Crystal & Space group & System & Method & Mean atomic volume [Å³/atom] \\
\hline
CoNiAl$_{2}$ & No. 123 & at 3 GPa & rSCAN & 11.3 \\